First-principles data

wurtz-stannite Ag2CdGeS4; r2SCAN; atomic volume: 23.0 Å³/atom
monoclinic La2Ru2Al in #14; r2SCAN; atomic volume: 22.3 Å³/atom
cubic LaYbBiTe in #216; r2SCAN+rVV10; atomic volume: 33.3 Å³/atom
rhombohedral La3ThN4 in #166; PBE; atomic volume: 18.4 Å³/atom